BEEF-vdW run on In4AlSb2P3 in Cm finished: excess enthalpy over a mechanical mixture of Imm2 In4AlSb5 and Imm2 In4AlP5 = 37.12 meV per atom